Relaxed structures from a DFT study of interstitial In near the interface of amorphous Al2O3 on amorphous InGa3Zn2O8

They can include metastable forms and reference structures, such as a clean host or a free molecule. Learned potentials proposed many of the starting structures, and made any amorphous part.

A periodic cell (Al52Ga30In11O158Zn20, charge +1), relaxed in HSE06:
271
Lattice="11 0 0 0 11 0 0 0 25.3497" pbc="T T T"
O 7.869 9.35 0.193
Ga 8.325 3.926 0.276
O 0.278 9.9 0.268
In 2.526 3.89 0.406
Zn 7.537 0.282 0.626
O 5.584 7.179 0.624
Zn 3.601 0.671 0.68
Ga 5.535 5.234 0.917
Ga 9.585 9.071 0.914
Ga 3.432 7.327 0.98
O 3.683 5.458 1.113
O 8.96 5.482 1.109
O 5.843 3.186 1.179
In 10.992 6.183 1.237
O 1.513 7.717 1.173
O 8.993 2.844 1.611
O 0.371 0.986 1.744
O 3.009 2.3 1.655
Zn 10.94 2.867 1.689
O 3.3 10.091 1.71
Zn 1.453 9.697 1.875
O 6.303 0.339 2.141
O 8.999 10.53 2.099
O 0.778 4.471 2.315
O 9.883 7.773 2.305
Ga 6.077 2.075 2.587
O 6.018 5.516 2.735
O 3.96 7.809 2.725
Zn 8.317 6.379 2.77
O 7.266 7.996 3.021
Ga 10.293 0.357 3.122
Zn 8.711 3.619 3.319
Ga 5.641 7.285 3.284
Ga 2.864 2.01 3.434
Ga 3.879 9.864 3.419
In 7.313 9.999 3.419
O 0.389 9.822 3.565
O 4.688 2.529 3.828
O 1.003 6.721 3.835
O 7.289 2.394 3.944
Zn 4.82 4.56 3.863
Ga 10.751 8.055 3.918
Ga 1.305 4.822 4.047
O 2.898 0.345 4.095
O 10.022 1.836 4.239
O 8.706 5.21 4.303
Zn 2.849 7.126 4.283
O 5.454 9.761 4.346
O 1.791 2.951 4.537
O 3.151 5.196 4.639
O 8.671 10.65 4.891
O 2.995 8.913 4.977
O 5.168 7.214 5.096
Zn 1.634 10.325 5.071
Ga 8.35 1.483 5.212
Ga 5.543 2.44 5.524
O 5.946 4.249 5.571
O 10.055 7.96 5.574
Zn 10.741 2.908 5.81
O 0.564 4.696 5.781
Ga 4.66 8.853 5.915
O 6.7 1.155 6.137
In 7.838 4.937 6.228
Zn 4.854 5.84 6.343
O 8.816 2.824 6.482
In 2.491 3.833 6.462
Zn 10.784 6.314 6.569
In 9.139 9.504 6.63
O 4.106 2.421 6.7
O 0.624 10.254 6.651
O 4.578 10.435 6.955
O 7.103 9.138 7.126
O 1.002 2.468 7.365
O 1.403 7.018 7.432
Ga 6.351 10.787 7.356
O 9.222 5.723 7.475
O 6.351 6.021 7.592
Zn 1.531 0.582 7.697
O 3.7 5.037 7.688
O 4.268 8.035 7.685
Ga 0.918 8.714 7.72
O 8.864 0.179 8.002
O 10.152 8.695 8.336
Ga 4.487 1.877 8.404
In 8.045 2.126 8.461
Zn 2.989 6.712 8.588
Ga 3.897 9.759 8.619
O 6.141 1.09 8.711
In 6.227 7.816 8.661
O 3.168 0.713 8.837
O 7.116 3.938 8.82
Ga 5.45 4.805 8.86
O 2.092 9.445 8.882
Ga 0.338 2.669 9.106
Zn 8.841 4.95 9.164
O 0.305 0.803 9.483
O 9.644 3.123 9.52
O 4.523 3.245 9.642
O 5.495 9.622 9.598
Ga 9.648 10.891 9.684
Ga 9.587 7.815 9.833
O 1.599 3.767 9.867
O 4.846 6.28 9.862
O 7.8 7.46 9.982
Zn 1.927 0.025 10.296
O 10.245 6.117 10.253
O 8.252 0.887 10.502
Zn 6.322 0.148 10.585
O 2.304 6.897 10.656
Ga 3.118 3.158 10.797
O 9.945 9.414 10.802
In 1.036 5.316 11.143
O 2.975 9.823 11.308
O 2.488 1.622 11.556
Ga 4.216 6.248 11.616
In 9.082 2.334 11.83
O 7.883 4.053 11.931
Zn 7.347 7.346 11.878
Ga 2.196 8.334 11.894
O 3.261 4.59 11.993
O 5.452 0.782 12.182
O 10.629 3.813 12.17
In 9.297 5.622 12.247
O 10.522 0.657 12.317
O 5.926 6.08 12.375
Zn 3.771 0.033 12.576
Ga 9.965 9.736 12.661
O 8.095 8.875 12.813
Ga 1.165 1.275 12.854
O 3.576 7.526 12.888
O 0.598 8.463 12.927
Al 6.734 4.673 13.102
O 0.754 5.722 13.232
O 5.666 3.352 13.457
O 2.105 10.937 13.648
Ga 6.273 1.5 13.703
O 8.168 1.723 13.66
Zn 3.91 4.014 13.749
Al 0.226 4.14 13.911
O 1.253 2.699 13.96
Al 0.671 7.191 14.193
Ga 7.13 9.043 14.345
O 9.754 10.221 14.46
O 6.409 10.669 14.496
O 9.639 4.396 14.669
O 7.26 5.533 14.679
Al 3.771 7.567 14.696
Ga 9.243 0.966 14.951
O 4.189 5.778 14.959
O 10.156 7.309 15.125
O 5.788 7.8 15.105
Al 8.942 5.939 15.246
O 2.068 6.925 15.198
O 3.431 9.275 15.186
Al 2.078 10.441 15.327
O 5.523 1.681 15.481
O 3.22 3.52 15.532
O 0.889 4.372 15.736
Al 5.806 5.987 15.707
Al 1.478 2.588 15.804
Al 2.526 5.267 15.834
Al 9.909 9.014 15.799
O 10.497 2.057 15.874
O 8.138 8.643 15.94
O 2.225 1.021 16.088
O 0.631 9.596 16.073
Al 6.341 0.287 16.221
O 8.155 0.42 16.332
Al 4.702 2.941 16.368
Al 9.798 3.665 16.416
O 5.729 4.349 16.62
O 8.136 3.029 16.944
O 9 5.299 16.903
Al 6.666 8.305 16.91
Al 4.048 9.249 16.869
O 5.672 9.806 16.882
O 4.097 7.55 17.127
O 6.762 6.501 17.204
Al 7.335 4.576 17.337
O 2.577 5.329 17.593
O 2.82 10.213 17.556
Al 8.082 1.486 17.723
O 4.163 2.156 17.815
O 1.53 2.65 17.779
Al 1.083 9.626 17.829
Al 2.655 1.07 17.94
O 6.451 0.995 18.051
O 10.356 3.559 18.21
Al 2.875 6.96 18.216
O 1.448 7.978 18.305
O 10.261 9.167 18.28
Al 1.26 4.39 18.403
O 0.924 0.272 18.591
Al 10.999 1.905 18.605
O 0.192 5.78 18.629
O 7.003 8.525 18.629
O 9.431 0.999 18.701
Al 9.539 5.109 18.987
Al 7.333 6.805 19.015
Al 10.796 7.481 19.047
O 7.576 4.818 19.086
Al 5.147 1.59 19.214
O 9.069 6.873 19.188
Al 9.532 10.352 19.42
O 4.662 9.246 19.62
O 3.384 0.88 19.686
O 3.49 6.744 19.833
Al 6.386 9.771 19.771
O 1.951 4.263 20.111
O 6.007 6.407 20.144
O 6.058 2.858 20.2
O 0.574 1.94 20.288
O 8.046 10.235 20.284
Al 1.07 0.185 20.494
O 5.765 0.403 20.483
Al 6.203 4.648 20.552
Al 4.885 7.747 20.632
O 2.108 9.714 20.596
O 9.881 4.707 20.694
Al 3.781 10.411 20.653
O 0.235 7.475 20.768
O 10.515 10.389 20.841
Al 3.003 5.47 20.904
Al 1.415 3.036 21.29
O 4.44 4.565 21.406
O 6.362 8.733 21.361
Al 6.686 1.678 21.529
Al 0.128 5.802 21.59
Al 1.77 8.152 21.574
O 3.65 8.225 21.896
Al 7.735 9.656 21.944
O 8.356 2.37 21.952
O 7.269 4.875 22.03
O 1.876 6.251 21.998
Al 8.937 4.215 22.112
O 1.111 0.437 22.287
O 2.783 2.455 22.286
O 0.508 3.988 22.418
O 3.989 10.928 22.445
Al 10.721 10.233 22.632
Al 4.245 3.36 22.675
O 7.072 0.134 22.751
O 9.844 5.957 22.843
O 9.19 9.082 22.759
O 5.713 2.414 22.851
Al 2.584 0.824 23.05
O 0.894 8.861 23.061
O 5.094 6.428 23.298
Al 6.65 5.78 23.419
Al 9.335 7.469 23.547
Al 4.269 7.915 23.488
Al 5.437 10.82 23.493
Al 8.772 1.75 23.567
O 10.069 0.567 23.909
O 9.332 3.591 23.935
O 7.644 7.143 23.968
Al 0.1 3.978 24.086
O 5.487 9.137 24.053
O 4.138 3.491 24.43
O 2.957 8.027 24.635
O 2.171 0.551 24.699
Al 5.769 2.56 24.759
O 6.715 4.621 24.809
Al 1.125 8.4 24.789
O 5.172 0.84 24.9
O 7.581 1.928 24.868
O 0.973 5.171 25.002
O 10.345 7.702 24.981
Al 6.652 8.2 25.023
O 0.604 2.616 25.09
Al 0.475 0.762 25.244

A periodic cell (Al52Ga30In10O158Zn20), relaxed in r2SCAN:
270
Lattice="11 0 0 0 11 0 0 0 25.3497" pbc="T T T"
O 7.853 9.368 0.199
Ga 8.325 3.954 0.274
O 0.276 9.916 0.286
In 2.499 3.901 0.442
Zn 7.516 0.301 0.646
O 5.579 7.208 0.649
Zn 3.576 0.686 0.689
Ga 5.525 5.246 0.94
Ga 9.576 9.094 0.926
Ga 3.45 7.365 0.963
O 3.672 5.486 1.115
O 8.958 5.52 1.105
O 5.802 3.202 1.186
O 1.527 7.746 1.162
In 0.006 6.21 1.255
O 8.976 2.87 1.621
O 2.992 2.295 1.693
Zn 10.925 2.875 1.729
O 3.286 10.103 1.727
O 0.346 0.994 1.775
Zn 1.433 9.705 1.916
O 8.995 10.55 2.124
O 6.296 0.36 2.175
O 0.8 4.473 2.327
O 9.895 7.808 2.335
Ga 6.067 2.106 2.606
O 3.95 7.82 2.749
O 6.018 5.53 2.761
Zn 8.321 6.409 2.764
O 7.274 8.015 3.044
Ga 10.289 0.361 3.189
Zn 8.727 3.664 3.331
Ga 5.642 7.31 3.316
Ga 3.862 9.865 3.447
Ga 2.856 2.011 3.482
In 7.322 10.028 3.475
O 0.411 9.841 3.64
O 7.299 2.442 3.95
O 4.683 2.554 3.862
Zn 4.827 4.596 3.925
O 0.972 6.725 3.85
Ga 10.734 8.078 3.985
O 2.879 0.338 4.148
Ga 1.297 4.818 4.087
O 10.04 1.897 4.265
O 8.743 5.262 4.303
Zn 2.825 7.129 4.287
O 5.446 9.742 4.371
O 1.78 2.954 4.593
O 3.14 5.216 4.654
O 8.752 10.682 4.911
O 2.989 8.896 5.022
O 5.208 7.208 5.144
Ga 8.365 1.521 5.22
Zn 1.65 10.328 5.205
Ga 5.566 2.458 5.549
O 5.97 4.275 5.622
O 10.094 8.011 5.677
O 0.58 4.729 5.847
Zn 10.761 2.923 5.898
Ga 4.65 8.828 5.964
O 6.706 1.116 6.087
In 7.881 5.014 6.245
Zn 4.879 5.876 6.433
O 8.803 2.886 6.486
In 2.499 3.848 6.539
O 4.123 2.43 6.724
Zn 10.848 6.367 6.664
In 9.258 9.602 6.751
O 0.701 10.248 6.831
O 4.596 10.427 6.972
O 7.225 9.184 7.257
Ga 6.37 10.793 7.377
O 1.019 2.467 7.463
O 9.271 5.758 7.512
O 1.392 7.084 7.609
O 3.716 5.075 7.735
O 6.406 6.043 7.658
O 4.299 8.028 7.767
O 9.055 0.324 8.034
Zn 1.522 0.59 7.956
Ga 0.953 8.766 8.018
Ga 4.529 1.918 8.434
In 8.131 2.219 8.482
O 6.211 1.165 8.674
Zn 3.006 6.681 8.741
O 10.186 8.938 8.661
Ga 3.948 9.752 8.656
In 6.31 7.821 8.831
O 3.267 0.714 8.918
Ga 5.542 4.822 8.947
O 7.224 4.018 9.052
O 2.171 9.492 9.159
Ga 0.44 2.752 9.25
Zn 8.902 5.173 9.29
O 9.721 3.26 9.534
O 5.577 9.696 9.593
O 0.418 0.893 9.747
O 4.58 3.283 9.663
O 1.673 3.997 9.823
Ga 9.758 10.941 9.765
O 4.933 6.282 9.938
O 7.888 7.421 10.151
Ga 9.627 8.001 10.189
O 10.184 6.273 10.418
Zn 6.379 0.238 10.549
O 8.287 1.009 10.477
Zn 2.391 0.124 10.622
O 2.315 6.9 10.69
Ga 3.146 3.351 10.807
O 9.981 9.619 11.14
In 0.861 5.412 11.221
O 2.44 1.834 11.542
In 9.091 2.626 11.639
O 3.278 9.77 11.604
Ga 4.387 6.361 11.736
Zn 7.819 6.271 11.831
O 3.522 4.668 12.033
Ga 2.329 8.281 11.972
O 5.405 0.768 12.114
O 10.946 3.542 12.066
O 8.037 4.376 12.129
O 6.029 6.956 12.335
O 10.191 1.031 12.71
Ga 0.985 1.665 12.685
Ga 10.698 10.034 12.881
O 0.731 8.371 12.952
O 3.526 7.378 13.07
Zn 4.476 10.158 13.061
O 0.722 5.677 13.298
Ga 6.099 1.79 13.412
O 1.325 10.925 13.427
O 8.382 7.219 13.532
O 7.967 2.103 13.676
O 5.851 3.575 13.655
Ga 6.728 8.023 13.686
Al 7.681 4.025 13.842
Al 0.106 4.127 13.841
Zn 4.013 4.138 13.79
O 6.314 9.845 13.884
O 1.311 2.822 14.001
Al 0.718 7.137 14.248
O 9.619 10.093 14.399
O 9.454 4.194 14.526
Ga 9.294 0.978 14.635
O 3.391 9.432 14.7
Al 3.713 7.614 14.946
O 7.263 5.356 14.981
Al 1.981 10.456 15.047
O 5.418 1.297 15.131
O 4.083 5.695 15.074
O 5.69 7.538 15.196
Al 8.738 6.484 15.266
O 2.047 6.902 15.339
O 10.36 7.289 15.304
Al 6.325 10.771 15.419
O 3.212 3.419 15.52
O 10.451 1.99 15.797
Al 1.432 2.531 15.758
O 0.749 4.328 15.806
Al 2.449 5.166 15.821
Al 5.699 5.739 15.77
Al 9.895 8.958 15.815
O 7.936 0.346 15.931
O 2.22 0.962 15.926
O 8.236 8.183 16.03
O 0.643 9.618 15.958
Al 4.713 2.67 16.171
Al 9.785 3.674 16.326
O 5.69 4.081 16.619
O 5.674 9.719 16.636
Al 6.635 8.162 16.756
O 8.096 2.907 16.886
O 8.988 5.273 16.865
O 3.925 7.703 17.031
Al 7.334 4.489 17.261
O 6.57 6.362 17.277
Al 7.949 1.254 17.469
O 2.833 10.217 17.499
O 4.296 1.868 17.649
O 2.55 5.268 17.576
Al 4.258 9.318 17.585
O 1.546 2.574 17.705
Al 1.091 9.627 17.684
Al 2.655 1.02 17.833
Al 2.76 6.93 18.102
O 10.208 9.151 18.118
O 10.363 3.527 18.152
Al 1.184 4.34 18.332
O 1.397 8.006 18.274
O 6.564 0.611 18.366
O 9.396 0.885 18.427
O 0.906 0.228 18.519
Al 10.946 1.845 18.485
O 6.891 8.516 18.509
O 0.172 5.782 18.599
Al 9.497 5.103 18.885
Al 7.282 6.793 18.95
O 7.556 4.761 19.047
Al 10.744 7.487 18.963
O 9.017 6.882 19.129
Al 5.156 1.534 19.198
Al 9.545 10.336 19.312
O 4.642 9.351 19.379
Al 6.463 9.996 19.514
O 3.332 0.927 19.654
O 3.496 6.775 19.702
O 1.921 4.245 20.048
O 6.007 6.404 20.135
O 0.515 1.928 20.196
O 6.033 2.818 20.175
O 8.075 10.257 20.234
Al 1.091 0.189 20.413
Al 6.217 4.629 20.493
Al 4.914 7.788 20.509
O 5.609 0.374 20.589
O 9.853 4.729 20.629
O 2.168 9.747 20.579
O 0.199 7.524 20.698
O 10.54 10.359 20.74
Al 3.833 10.507 20.675
Al 2.998 5.478 20.783
Al 1.357 3.025 21.225
O 6.286 8.81 21.203
O 4.42 4.572 21.351
Al 6.645 1.68 21.546
Al 0.093 5.841 21.5
Al 1.759 8.178 21.5
O 3.69 8.227 21.798
O 8.335 2.367 21.949
O 1.865 6.27 21.885
Al 7.669 9.659 21.858
O 7.258 4.864 22.007
Al 8.941 4.218 22.067
O 1.071 0.463 22.23
O 2.739 2.476 22.255
O 0.451 3.969 22.38
O 3.929 10.932 22.5
Al 10.691 10.244 22.554
O 7.032 0.133 22.727
Al 4.198 3.394 22.656
O 9.142 9.1 22.696
O 9.843 5.992 22.793
O 5.677 2.445 22.854
Al 2.522 0.855 23.043
O 0.876 8.877 23.019
O 5.07 6.403 23.328
Al 6.638 5.77 23.4
Al 4.258 7.908 23.421
Al 9.323 7.495 23.516
Al 5.407 10.823 23.504
Al 8.763 1.767 23.572
O 10.056 0.572 23.899
O 9.314 3.616 23.93
O 7.629 7.147 23.949
O 5.486 9.122 24.009
Al 0.092 3.992 24.067
O 4.093 3.492 24.427
O 2.952 8.046 24.59
O 2.137 0.578 24.702
Al 5.739 2.575 24.76
O 6.703 4.63 24.815
Al 1.117 8.429 24.764
O 5.164 0.84 24.923
O 7.562 1.936 24.87
O 0.958 5.197 24.988
O 10.328 7.731 24.967
Al 6.644 8.208 25.014
O 0.571 2.635 25.108
Al 0.443 0.774 25.263
